DFT results

Within r²SCAN with HSE06 band edges, a Co interstitial in calcium-ferrite-type CaCo2O4 (growth conditions most conducive to defect formation) is found to have a formation energy with the Fermi level at midgap of 5.41 eV.